Simulation summary

[WC] Fe2Pd in I4/mmm: total magnetic moment per atom = 1.9 μ_B/atom
[DFT (PBE)] HfWO₅ in Pm, -0.75% (100) biaxial strain: unit-cell edge length a = 3.926 Å, b = 3.797 Å, unit cell dimension c = 6.608 Å, ρ = 7.549 g/cm^3, nearest-neighbor distance averaged over all atoms = 1.901 Å, smallest first-neighbour distance of oxygen = 1.802 Å
[MACE-MPA-0 (machine-learned potential)] CaMgV₂P₄ in P4/mmm: arithmetic mean of the Voigt and Reuss shear moduli = 42.79 GPa, Hill-averaged Young's modulus = 106.7 GPa, elastic constant C11 = 178.8 GPa, elastic constant C12 = 12.37 GPa, elastic constant C13 = 12.01 GPa, elastic constant C33 = 202.8 GPa
[r2SCAN meta-GGA] Bi₅Sb₃Te₁₂ in Pm (remark: doubtful): direction-averaged hole mass mh (harmonic mean) = 0.443 mₑ